Simulation summary

lithium arsenide (Li3As) [P63/mmc], on the lattice of Li3P by PBE -> theoretical bandgap energy 0.49 eV